First-principles data

1. spinel ZnGa2O4 in Fd-3m: TASK hole conductivity effective mass (directional harmonic mean) 1.577 mₑ
2. C6H10Cl4N4Pd in P-1: r2SCAN+D3(BJ) (remark: doubtful) hole conductivity effective mass (directional harmonic mean) 5.385 mₑ